DFT results

According to r2SCAN+rVV10, the iron cobalt germanide Fe2Co3Ge (space group P-3m1) has a density of states within about 0.2 eV of the Fermi level of 0.227 states/eV per atom, a spin polarisation near the Fermi level of 29.94 % and a largest spin moment on one atom of 3.143 μB.
According to r²SCAN, barium acetylide (space group C2/c) has a volume of 23.3 Å³/atom.